| crystal | case | functional | remark | result |
|---|---|---|---|---|
| α-cristobalite SiO₂(101) surface with 4.9 single silanol groups per nm² | band of the antisymmetric Si-O stretch of O bonded to two Si (one mode per cell) at the reacting site before the step O-SiMe3* + SiH2(NEt2)2 → O-SiH2(NEt2)* + SiMe3(NEt2) (earlier: SiMe3(NMe2) binds at O-H and loses NMe2 as HNMe2), A_cell = 1.6 nm² | DFT (PBEsol) | - | mean length of the stretching bonds 1.637 Å |
| otherwise hydrogen-covered silicon (110) face | band of the symmetric Ge-B stretch of BH2 bonded to two Ge (one mode per cell) at the reacting site after the step B2H6(g) → BH3* + BH3(g) (at two bonded surface atoms (bare Ge and bare Ge)), A_cell = 1.3 nm² | r2SCAN+rVV10 | the product may have lower forms | mean length of the stretching bonds 2.187 Å; Cartesian force constant between the bond's two atoms (along the bond) 4.9 eV/Å² |
| amorphous InGaZnO4 with 6.9 OH per nm² | band of the Ga-O stretch of OH bonded to Ga (one mode per cell) at the reacting site before the step O-H* + O-SiH3* → (O)2SiH2* + H2 (earlier: SiH3(NiPr2) binds at O-H and loses NiPr2 as HNiPr2), 1.2 nm² cell | DFT (PBEsol) | one small patch, and a learned potential made the glass | mean length of the stretching bonds 1.827 Å |
| hydroxylated m-HfO₂(1̄11) (2.3 terminal OH and 2.3 μ-OH per nm²) | band of the antisymmetric Hf-O stretch of O bonded to three Hf and Ru (the higher in wavenumber of 2 such; one mode per cell) at the reacting site after the step O-H* + RuCp2 → O-Ru(C5H5)* + CpH, A_cell = 1.3 nm² | DFT (PBEsol) | the product may have lower forms | mean length of the stretching bonds 2.141 Å |
| β-Si3N4(0001) with 6.0 NH2 and 6.0 NH per nm² | band of the Si-N stretch of NH2 bonded to Si (mixed with the rock of NH2 bonded to Si; one mode per cell) at the reacting site after the step N-MoCl4* + NH3 → N-MoCl3(NH2)* + HCl (earlier: MoCl5 binds at N-H and loses Cl as HCl; one surface proton had also moved), 1.5 nm² cell | rev-vdW-DF2 | the product may have lower forms | mean length of the stretching bonds 1.713 Å |
| pristine Ru(0001) | band of the C-H stretch of CH3 bonded to Si (the higher in wavenumber of 2 such; one mode per cell) at the reacting site after the step SiMe3* → SiMe2* + Me* (earlier: SiMe3(NMe2) dissociates at its bond to NMe2), A_cell = 1.0 nm² | rev-vdW-DF2 | the product may have lower forms | mean length of the stretching bonds 1.104 Å |